Computed values

1. α-Al2O3, O-Cl pair (O_i–Cl_O), in the q = -1 charge state: DFT (r2SCAN) net atomic charge from Bader analysis for one O atom 2.3 Å from the center of the defect -1.66 e, net atomic charge from Bader analysis for one O atom 2.4 Å from the center of the defect -1.65 e, net atomic charge from Bader analysis for one Al atom 3.1 Å from the center of the defect 2.50 e, net atomic charge from Bader analysis for one Al atom 3.7 Å from the center of the defect 2.49 e, net atomic charge from Bader analysis for one O atom 3.9 Å from the center of the defect -1.66 e, net atomic charge from Bader analysis for one O atom 4.2 Å from the center of the defect -1.65 e
2. (101) surface of α-cristobalite SiO2 with a single-silanol density of 4.9 nm⁻², O atom (in C4H10AlO; bonded to C and Al; accepting an H bond from O) of the adsorbed product of the step O-H* + AlMe2(OiPr) → O-AlMe(OiPr)* + CH4, adsorbed at a surface density of 0.61 × 10¹⁴ per cm²: r²SCAN on r²SCAN+rVV10 geometries (remark: the product may have lower forms) ground-state q_Bader(O) -1.37 e, Bader charge on O in the core-hole state, including the charge of the hole -0.78 e, adsorbate Bader electron gain in the core-hole state (overstates charge transfer) 0.12
3. wurtzite ZnO [P6_3mc], Ru substitutional on Zn, in the q = +2 charge state: DFT (r2SCAN) O Bader charge (mean of 3 atoms, 1.9 Å from defect centre) -1.10 e, net atomic charge from Bader analysis for one O atom 2.1 Å from the center of the defect -1.19 e, net atomic charge from Bader analysis for one O atom 2.2 Å from the center of the defect -1.21 e, Zn Bader charge (mean of 3 atoms, 3.0 Å from defect centre) 1.27 e, Zn Bader charge (mean of 3 atoms, 3.3 Å from defect centre) 1.28 e, Zn Bader charge (mean of 4 atoms, 3.4 Å from defect centre) 1.28 e
4. InGaZnO4 [P2/m], H-vacancy pair (H_i–V_Zn), Ga and Zn ordered in rows, charge -1, atom: O with 2 Ga at 1.85 Å and 1 Zn at 2.17 Å, 2.0 Å from the defect: DFT (r2SCAN) O Bader charge q (ground state) -1.29 e, change in O Bader charge relative to the perfect crystal 0.01 e
5. hydroxylated m-ZrO2(-111) slab with 4.5 bridge-bonded OH per nm² of surface, O atom (bonded to H and C, and to Zr of the surface; donating an H bond to O) of intact adsorbed iPrOH, adsorbed at a surface density of 0.75 × 10¹⁴ per cm²: r²SCAN on r²SCAN+rVV10 geometries (remark: a bond of the surface opens) ground-state q_Bader(O) -1.27 e, Bader charge on O in the core-hole state, including the charge of the hole -0.76 e, adsorbate Bader electron gain in the core-hole state (overstates charge transfer) 0.22
6. bare Si(100), with buckled dimers (p(2×2)), O atom (in CO; bonded to C) of reacted Mo(CO)6 (split into C5MoO5 (on Si) and CO (on Si)), coverage 0.85 per nm²: r²SCAN on r²SCAN+rVV10 geometries (remark: other products may be lower) ground-state q_Bader(O) -1.06 e
7. cubic Sc2O3, O-site vacancy, charge 0, atom: O with 4 Sc at 2.10 to 2.14 Å, 2.7 Å from the defect: DFT (r2SCAN) (remark: leaves out electrons in basins with no nucleus) O Bader charge q (ground state) -1.40 e, change in O Bader charge relative to the perfect crystal -0.02 e
8. bare m-HfO2(-111) surface, surface O atom (bonded to 2 Hf, and to In of the adsorbate; level with the adsorbate-free surface's top heavy atom) beside intact adsorbed InMe3, adsorbed at a surface density of 0.76 × 10¹⁴ per cm²: r²SCAN on r²SCAN+rVV10 geometries ground-state q_Bader(O) -1.28 e, Bader charge on O in the core-hole state, including the charge of the hole -0.78 e
9. MgO [Fm-3m], H-Al pair (H_i–Al_Mg), in the q = 0 charge state: DFT (r2SCAN) net atomic charge from Bader analysis for one O atom 0.9 Å from the center of the defect -1.67 e, Mg Bader charge (mean of 2 atoms, 1.8 Å from defect centre) 1.67 e, O Bader charge (mean of 2 atoms, 2.2 Å from defect centre) -1.68 e, net atomic charge from Bader analysis for one O atom 2.5 Å from the center of the defect -1.66 e, net atomic charge from Bader analysis for one Mg atom 2.8 Å from the center of the defect 1.66 e, O Bader charge (mean of 2 atoms, 3.0 Å from defect centre) -1.68 e
10. bare cubic TaN(100), distorted, O atom (in C5H7O; bonded to C, and to Ta of the surface) of reacted acetylacetone (enol) (split into C5H7O (on Ta) and OH (on Ta)), coverage 0.65 per nm²: r²SCAN on r²SCAN+rVV10 geometries (remark: the thin slab distorts; the surface is metastable, as it has a lower form; other products may be lower) ground-state q_Bader(O) -1.24 e, Bader charge on O in the core-hole state, including the charge of the hole -0.77 e, adsorbate Bader electron gain in the core-hole state (overstates charge transfer) 0.80
11. monoclinic Ga2O3, O-S pair (O_i–S_O), charge 0, on the O site with 3 Ga at 1.84 to 1.94 Å, atom: O with 1 S at 1.55 Å and 2 Ga at 1.97 Å, part of the defect: DFT (r2SCAN) O Bader charge q (ground state) -1.32 e
12. bare Rh(111), O atom (in CO; bonded to C; one of 2 alike) of reacted dicobalt hexacarbonyl tert-butylacetylene (split into C10H10Co2O4 (on Rh) and 2 × CO (on Rh)), coverage 1.01 per nm²: r²SCAN on r²SCAN+rVV10 geometries (remark: other products may be lower) ground-state q_Bader(O) -1.09 e, Bader charge on O in the core-hole state, including the charge of the hole -0.72 e, adsorbate Bader electron gain in the core-hole state (overstates charge transfer) 0.95